First-principles data

[r2SCAN+rVV10//rev-vdW-DF2] the reaction Ti(CH3)2Cp2* + H* → Ti(CH3)2(Cp)* + CpH* on Si-terminated TiSi(210) (axes b < c < a) (remark: this method puts whole depositions too far uphill): energy of reaction with all species adsorbed separately = -0.43 eV
[rev-vdW-DF2//r2SCAN+rVV10] α-cristobalite SiO2(101) with 4.9 single silanols per nm², reaction O-Nb(OEt)4* + H2O → O-Nb(OH)(OEt)3* + EtOH (co-reactant's ligand exchange; following O-H* + Nb(OEt)5 → O-Nb(OEt)4* + EtOH; the grafted Nb is bonded to one O and one OH of the surface), 1.63 nm² cell (remark: not checked against measurements): binding energy of the reactant to the surface (negative if bound) = -0.82 eV, reaction energy with reactants and products at infinite separation = 0.62 eV, reaction energy at the best site found, after byproduct desorption and relative to the separated reactants = 0.12 eV, ΔE_rxn from separated reactants to products still adsorbed on the surface = -0.70 eV, energy of desorption of the volatile reaction product = 1.32 eV
[DFT-PBEsol] 2H-WSe2, hydrogen-oxygen pair (H_i–O_Se), 2H polytype, at the measured lattice, charge +1, C3v symmetry, local vibrational mode: the highest of 4, mainly a stretch of O-H: harmonic vibrational wavenumber = 3484 cm-1
[LAK on r2SCAN geometries] BAs (F-43m) with Si on 6.25% of the As sites (2.3×10²¹ cm⁻³), periodic array of neutral dopants, at the undoped r2SCAN lattice, no spin-orbit coupling (remark: not checked against measurements): host-core-aligned shift of the valence band maximum (VBM) with doping = 0.202 eV, fraction of spectral weight preserved at the valence band edge = 97 %, atom-projected weight of Si at the valence band edge EV = 4.4 %, conduction-band shift ΔEc relative to the undoped crystal, aligned at the host cores = 0.126 eV, spectral weight retained by the conduction band edge = 99 %, percentage contribution of silicon to the conduction band minimum (CBM) = 2.4 %
[r2SCAN on HSE06 geometries] rutile GeO2 (P42/mnm), Ga on Ge's site next to a vacancy of O, charge 0, spin 1/2, about Cs symmetry, nucleus: O with 2 Ge at 1.86 to 1.88 Å and 1 Ga at 1.89 Å, 1.86 Å from the atom with the most spin (remark: this charge is never the stable one): ¹⁷O nuclear quadrupole coupling e²Qq/h = 8.00 MHz, ∫(ρ↑ − ρ↓) dV over the atom's Voronoi cell = 0.081 electrons
[transition-state theory with Eckart tunneling on ωB97M-V//ωB97X-D3(BJ)] gas-phase ligand exchange Cu(dmap)2 + SiH(CH3)3 → CuH(dmap) + Si(CH3)3(OCH(CH2N(CH3)2)(CH3)), dmap: 1-dimethylamino-2-propoxide (remark: not checked against measurements): log10 P_rxn (per collision, T = 100 °C, high-pressure limit) = -12.7, log10 P_rxn (per collision, T = 200 °C, high-pressure limit) = -11.5, log10 P_rxn (per collision, T = 300 °C, high-pressure limit) = -10.6, log10 P_rxn (per collision, T = 400 °C, high-pressure limit) = -10.0
[HSE06 on r2SCAN geometries] a-GaZnO (Ga:Zn = 1:1), O atom (bonded to 1 Ga and 3 Zn; 3.12 Å from the defect) at an O vacancy with one H 2.2 Å away (charge -1; as H on metal; the missing O was bonded to 1 Ga and 3 Zn; the metals nearest to the vacant site are Zn at 1.5 Å, Zn at 1.9 Å, Zn at 2.1 Å, Ga at 2.3 Å and Ga at 3.4 Å) (remark: such values missed their lab check; a learned potential made the glass; the structure isn't a minimum in HSE06; metals trap two of the electrons; the sign means little, as η is near 1): ¹⁷O NMR quadrupolar coupling parameter C_Q = -2.11 MHz
[DD-r2SCAN] polar orthorhombic HfO2 (Pca2_1), strontium-strontium pair (Sr_Hf–Sr_Hf), lowest-energy structure taken separately for each charge (remark: not checked against measurements): (1-/2-) charge transition level above the VBM = 1.58 eV, pressure coefficient of ε(-1/-2) − EV = 11 meV/GPa, pressure coefficient of EC − ε(-1/-2) = 0 meV/GPa